{"compound": "amorphous oxide of In and Ga in the atomic ratio 1:5", "system": "O atom (bonded to 2 In and 2 Ga; 2.83 Å from the defect) at an O vacancy (charge 0; the missing O was bonded to 1 In and 2 Ga; nearest metals In at 1.4 Å, Ga at 1.5 Å, Ga at 2.5 Å, In at 3.4 Å and Ga at 3.6 Å)", "method": "r2SCAN", "remark": "not checked against measurements; a learned potential made the glass; with the core hole its sign may differ", "initial-state chemical shift of the O 1s binding energy from its mean in the defect-free film [eV]": 0.68, "initial-state ΔBE(O 1s) vs. the same atom without the defect [eV]": -0.21}
{"compound": "gas-phase reaction Zr(NH2)F3 + NH3 → Zr(NH2)2F2 + HF", "method": "collision-limit rate theory on ωB97M-V//ωB97X-D3(BJ)", "remark": "this method missed its lab check on rates; no saddle was found, and the real rate may be far lower", "log10 of the upper-bound bimolecular rate constant in cm³/(molecule·s) at 100 °C (high-pressure limit)": -25.4, "log10 of the upper-bound bimolecular rate constant in cm³/(molecule·s) at 200 °C (high-pressure limit)": -21.9, "log10 of the upper-bound bimolecular rate constant in cm³/(molecule·s) at 300 °C (high-pressure limit)": -19.7, "log10 of the upper-bound bimolecular rate constant in cm³/(molecule·s) at 400 °C (high-pressure limit)": -18.0}
{"compound": "hydroxylated SnO2(110) surface of rutile carrying 4.7 terminal plus 4.7 bridging OH per nm²", "system": "F atom (in C2F3O2; bonded to C; one of 3 alike) of the adsorbed product of the step OH* + CF3COOH → O2CCF3* + H2O, coverage 0.78 × 10¹⁴ cm⁻²", "method": "r2SCAN ΔSCF on r2SCAN+rVV10 geometries", "remark": "not checked against measurements; the product may have lower forms", "F 1s binding energy shift relative to F bonded to C in gas-phase CF3COOH [eV]": -1.52, "initial-state contribution to the F 1s core-level shift relative to F bonded to C in gas-phase CF3COOH [eV]": -0.60, "F 1s BE shift due to final-state effects, referenced to F bound to C in CF3COOH vapor [eV]": -0.92}
{"compound": "amorphous oxide of Ga and Zn in the atomic ratio 1:1", "system": "Ga atom (bonded to 4 O; 3.22 Å from the defect) at an O vacancy (charge 0; the missing O was bonded to 2 Ga and 1 Zn; nearest metals Ga at 1.6 Å, Zn at 1.7 Å, Ga at 2.8 Å, Zn at 3.0 Å and Ga at 3.2 Å)", "method": "LAK on r2SCAN geometries", "remark": "such values missed their lab check; a learned potential made the glass", "C_Q(⁷¹Ga) [MHz]": 13.7}
{"compound": "Al3Ni2", "space_group": "P-3m1", "system": "vanadium diffusing by the vacancy mechanism, substituting for Ni, as a complex with a vacant Ni site", "method": "r2SCAN", "net atomic charge of V from Bader analysis, lowest-energy state [e]": 0.14, "V magnetic moment in the lowest-energy configuration [μB]": 1.88, "defect-induced volume change upon relaxation, lowest-energy state [Å^3]": 4.3, "shortest V-Al distance in the lowest-energy state [Å]": 2.54, "shortest V-Ni distance in the lowest-energy state [Å]": 2.76}
{"compound": "HfC", "space_group": "Fm-3m", "system": "indium replacing carbon", "method": "RPBE on r2SCAN geometries", "remark": "not checked against measurements", "dissolution energy of In with bulk In and diamond as reference states [eV]": 6.60}
{"compound": "splitting of surface-bound Ir(CF3C(O)CC(CF3)O)(CO)2 into surface-bound Ir(CO)2 and CF3C(O)CC(CF3)O on iridium(100)", "method": "r2SCAN+rVV10//rev-vdW-DF2", "remark": "the same calculation in rev-vdW-DF2 missed its lab check", "Ea from the adsorbed reactant [eV]": 0.21}
{"compound": "TaC", "space_group": "Fm-3m", "system": "sodium at an interstitial site", "method": "PBEsol on r2SCAN geometries", "remark": "not checked against measurements", "solution energy of Na relative to bulk Na [eV]": 11.31}
{"compound": "reaction CH3CH2CH2* → CH3CHCH2* + H* on Al-terminated D023-ZrAl3(110)", "method": "harmonic transition-state theory on optB88-vdW//rev-vdW-DF2", "remark": "the same calculation in rev-vdW-DF2 missed its lab check on barriers", "log10 kf(200 °C) in s⁻¹": 2.7, "log10 kf(300 °C) in s⁻¹": 4.4, "log10 kf(400 °C) in s⁻¹": 5.7, "log₁₀(k_−1/s⁻¹), reverse step, per site with θ = 1 for each reacting adsorbate, T = 300 °C": 4.7}
{"compound": "hydroxylated α-Al2O3(0001), with 15.3 bridging OH per nm²", "system": "band of the skeletal bend at C bonded to O and Ru (mixed with the skeletal bend at Ru bonded to six C and O; the lower in wavenumber of 2 such; one mode per cell) at the reacting site after the step Ru(chd)(CO)3 → Ru(chd)(CO)2* + CO (chd = 1,3-cyclohexadiene), 1.4 nm² cell", "method": "PBEsol", "remark": "not checked against measurements; the product may have lower forms; less sure, as it couples to atoms that were held", "IR band intensity per simulation cell (electric field along the surface normal) [km/mol]": 0.6}
{"compound": "parallel bilayer of GaSe-type AlSe on HfSe2 midway between AbC AbbA and AbC BccB stacking", "system": "stacking sequence read from the bottom up, capital letters denote anions, lattice-matched by strain", "method": "rev-vdW-DF2", "remark": "not checked against measurements", "electrostatic potential jump from the vacuum below to the vacuum above [mV]": 81.3}
{"compound": "wurtzite AlN", "space_group": "P63mc", "system": "Zn on Al's site next to interstitial H, net spin 1 μB at charge -1 and 0 μB at charge -2", "method": "HISS", "remark": "one charge is never the lowest (negative U); the pair isn't bound at some charges; such values missed their lab check", "emission linewidth at 0 K for electron capture by the -1 charge state [eV]": 0.85, "luminescence band width at 0 K for capture of a hole by the defect with charge -2 [eV]": 0.68}
{"compound": "N adsorbed on the Al/Co-terminated (110) surface of CoAl with 3.3 preadsorbed I atoms per nm²", "system": "supercell area of 0.91 nm²", "method": "RPBE//rev-vdW-DF2", "remark": "the same calculation in rev-vdW-DF2 missed its lab check on clean surfaces", "energy of formation from NH3(g) and H2(g) [eV]": 0.74, "ΔE_ads relative to the clean surface (positive = weaker adsorption) [eV]": 0.13}
{"compound": "bare NiSi(010), in the setting Pnma, whose b is the shortest axis", "system": "surface Ni atom (bonded to H and 4 Si, and to Si of the adsorbate; 0.2 Å above the adsorbate-free surface's top heavy atom) beside intact adsorbed SiH2(NEt2)2, coverage 0.44 per nm²", "method": "r2SCAN ΔSCF on r2SCAN+rVV10 geometries", "remark": "its lab check passed, but had no case like this; the thin slab distorts; the surface is metastable, as it has a lower form; its calibration, in a metal, may not carry over", "binding energy of the Ni 2p3/2 photoemission line (zero at the Fermi level, calibrated using one measured line) [eV]": 853.75}
{"compound": "homogeneous gas reaction MoBr4 + SiF2 → Mo(SiBrF2)Br3 (bond insertion)", "method": "PBE0-D3(BJ)//ωB97X-D3(BJ)", "remark": "the same calculation in ωB97M-V missed its lab check on transition metals' reaction enthalpies", "ΔHr(T = 298 K) [kJ mol⁻¹]": -148.8}
{"compound": "In lattice diffusion in face-centred cubic Rh", "method": "PBEsol", "remark": "the same calculation in r2SCAN missed its lab check", "substitutional In energy relative to the most stable In site there [eV]": 0.00, "substitutional indium–rhodium vacancy pair energy relative to the most stable indium state there [eV]": 1.74}
{"compound": "Ta(CH3O)4(NH2)* → Ta(CH3O)3(NH2)* + CH3O* on the N-terminated ε-TaN(10-11) surface", "method": "rev-vdW-DF2", "remark": "this method puts whole depositions too far uphill; a bond is so stretched that an adsorbate may be little more than its pieces", "reaction energy relative to isolated adsorbed species, without coadsorbate interactions [eV]": -1.29}
{"compound": "BN", "system": "recoiling N atom, hexagonal BN structure, bonded to 3 B, 192-atom cell at 0 K, at r2SCAN+rVV10's lattice, kicked about 3° off [10-10], 57° from pointing at a bonded neighbour, on a line that passes 0.1 Å from the B atom 2.9 Å ahead, one trajectory after a recoil of 32.6 eV", "method": "r2SCAN molecular dynamics", "recoil atom displacement after 2.66 fs [Å]": 0.55, "recoil atom displacement after 3.75 fs [Å]": 0.75, "recoil atom displacement after 5.5 fs [Å]": 1.05, "recoil atom displacement after 8.15 fs [Å]": 1.41, "recoil atom displacement after 11.54 fs [Å]": 1.72, "recoil atom displacement after 18.65 fs [Å]": 1.99}
{"compound": "gaseous Cu(acac)(NCMe)", "system": "name: (acetonitrile)(acetylacetonato)copper", "method": "binary-encounter-Bethe (BEB) theory on G0W0 levels//ωB97X-D3(BJ)", "remark": "not checked against measurements", "electron-impact total ionization cross section (TICS) at 8 eV [Å²]": 0.159, "electron-impact total ionization cross section (TICS) at 10 eV [Å²]": 0.991, "electron-impact total ionization cross section (TICS) at 12 eV [Å²]": 2.08, "electron-impact total ionization cross section (TICS) at 15 eV [Å²]": 4.48, "electron-impact total ionization cross section (TICS) at 20 eV [Å²]": 9.92, "electron-impact total ionization cross section (TICS) at 30 eV [Å²]": 18.2}
{"compound": "Ti", "space_group": "P6_3/mmc", "system": "free-standing 1.78 nm thick (10-11) film, atomic layers: 16, termination: Ti (both surfaces), as-cut outer layer spacing: 0.37 Å", "method": "PBEsol on rescaled r2SCAN geometries", "remark": "functionals differ widely on its moments", "maximum atomic magnetic moment [μB]": 0.44, "minimum local magnetic moment (negative if antiparallel to the largest) [μB]": -0.02, "signed sum of atomic magnetic moments in the 16-atom cell [μB]": 1.22}
{"compound": "Zn4SeS3", "space_group": "P-43m", "system": "Ge on Se's site, an ordered alloy", "method": "DD-RSH-CAM", "remark": "this charge state isn't settled", "shortest Ge–Zn bond length, q = -1 [Å]": 2.38, "Ge displacement from the ideal lattice site, charge state -1 [Å]": 0.01, "shortest Ge–Zn bond length, q = -2 [Å]": 2.32, "Ge displacement from the ideal lattice site, charge state -2 [Å]": 0.01}
{"compound": "wurtzite-phase ZnO(10-10) carrying 3.0 terminal OH/nm², 3.0 bridging OH/nm² and 3.0 H2O/nm²", "system": "reaction O-H* + Sn(NMe2)4 → O-Sn(NMe2)3* + HNMe2 (first ligand exchange), 1.34 nm² supercell", "method": "r2SCAN+rVV10", "remark": "not checked against measurements", "ΔE_ads before reaction (negative if bound) [eV]": -1.44, "reaction energy from separated reactants to separated products [eV]": -1.15, "E(separated products, best site found) − E(separated reactants) [eV]": -1.34, "E_rxn with the gaseous product still adsorbed, relative to the separated reactants [eV]": -1.52, "energy required to desorb the gaseous product [eV]": 0.37}
{"compound": "hydrogenated amorphous carbon with 36 atomic percent hydrogen (simulated as C96H54)", "system": "reaction C=C + HCl → C(Cl)-CH of one molecule with one C=C bond, at one 1.34 Å bond picked for a low transition state, with the attacked C bonded to 3 C, and the double bond's other C to 1 H and 2 C at angles of 119° and 126° to the bond, with the molecule beside it, before it reacts", "method": "r2SCAN+rVV10", "remark": "the glass is a bond-switching model", "atoms-in-molecules (AIM) charge on the C undergoing attack [e]": -0.16, "atoms-in-molecules charge of the double bond's other C [e]": -0.01, "Bader charge of the molecule-derived Cl [e]": -0.43, "partial charge (Bader) on the transferred H [e]": 0.34}
{"compound": "m-HfO2", "system": "rhodium at an interstitial site, charge +2, spin 1/2, about Ci symmetry, nucleus: Hf with 7 O at 2.04 to 2.25 Å and 1 Rh at 2.57 Å, 2.57 Å from the atom with the most spin, mean of 2 alike", "method": "HSE06", "remark": "hardly checked against measurements for such a metal; the isotropic part lacks core polarization", "¹⁷⁷Hf Fermi contact hyperfine interaction [MHz]": -2.57, "dipolar ¹⁷⁷Hf hyperfine coupling constant T (A∥ = a_iso + 2T) [MHz]": 0.48}